| formula | space group | theory | V/N [Å^3/atom] |
|---|---|---|---|
| CoIrPt2CuAl5 | Pm | PBEsol | 13.2 |